Crystal; Symmetry; System; Theory; Remark; Result
monoclinic HfO2; P2_1/c; vacancy–Ti complex (VO–TiHf), charge-state-specific ground-state geometry; hybrid DFT (HSE06); "the supercell may bias an open shell's anisotropy; not checked against measurements"; "slope of the formation energy with tensile biaxial strain in the (001) plane (charge +1, Fermi level at the valence band top) 77 meV/%; slope of the formation energy with tensile strain under uniaxial stress along [100] (charge +1, Fermi level at the valence band top) 33 meV/%"
β-Ga2O3; C2/m; Be on Ga's site next to Ti on Ga's site, in its lowest form at each charge; DD-r2SCAN; "the supercell may bias an open shell's anisotropy; not checked against measurements"; "slope of the formation energy with tensile biaxial strain in the (001) plane (charge -1, Fermi level at the valence band top) 31 meV/%; slope of the formation energy with tensile strain under uniaxial stress along [100] (charge -1, Fermi level at the valence band top) 5 meV/%"
sapphire (Al2O3); -; Cu–Mg complex (Cu_i–Mg_Al), charge-state-specific ground-state geometry; DD-r2SCAN; "the supercell may bias an open shell's anisotropy; not checked against measurements"; "slope of the formation energy with tensile biaxial strain in the (001) plane (charge +1, Fermi level at the valence band top) -96 meV/%; slope of the formation energy with tensile strain under uniaxial stress along [100] (charge +1, Fermi level at the valence band top, minimum over orientations) -48 meV/%; slope of the formation energy with tensile strain under uniaxial stress along [100] (charge +1, Fermi level at the valence band top, maximum over orientations) -7 meV/%"
bixbyite In2O3; Ia-3; Ga on In's site next to N on O's site, in its lowest form at each charge; DFT (r2SCAN); "the supercell may bias an open shell's anisotropy; not checked against measurements"; "slope of the formation energy with tensile biaxial strain in the (001) plane (charge 0, minimum over orientations) 32 meV/%; slope of the formation energy with tensile biaxial strain in the (001) plane (charge 0, maximum over orientations) 96 meV/%; slope of the formation energy with tensile strain under uniaxial stress along [110] (charge 0, minimum over orientations) -3 meV/%; slope of the formation energy with tensile strain under uniaxial stress along [110] (charge 0, maximum over orientations) 33 meV/%"
α-quartz SiO2; P3_221; N–Ga complex (NO–GaSi), charge-state-specific ground-state geometry; hybrid DFT (HSE06); "the supercell may bias an open shell's anisotropy; not checked against measurements"; "slope of the formation energy with tensile biaxial strain in the (001) plane (charge -1, Fermi level at the valence band top) -56 meV/%; slope of the formation energy with tensile strain under uniaxial stress along [100] (charge -1, Fermi level at the valence band top, minimum over orientations) -42 meV/%; slope of the formation energy with tensile strain under uniaxial stress along [100] (charge -1, Fermi level at the valence band top, maximum over orientations) -9 meV/%"
monoclinic ZrO2; P21/c; Cl on O's site next to Ta on Zr's site, in its lowest form at each charge; hybrid DFT (HSE06); "the supercell may bias an open shell's anisotropy; not checked against measurements"; "slope of the formation energy with tensile biaxial strain in the (001) plane (charge 0) -203 meV/%; slope of the formation energy with tensile strain under uniaxial stress along [100] (charge 0) -22 meV/%"
rhombohedral AlLaO3; R-3c; Sr substitutional on La (SrLa), charge-state-specific ground-state geometry; HSEsol; "rough, as the host's stress is far from linear; the supercell may bias an open shell's anisotropy; not checked against measurements"; "slope of the formation energy with tensile biaxial strain in the (001) plane (charge 0) -3 meV/%; slope of the formation energy with tensile strain under uniaxial stress along [100] (charge 0, minimum over orientations) -18 meV/%; slope of the formation energy with tensile strain under uniaxial stress along [100] (charge 0, maximum over orientations) 23 meV/%"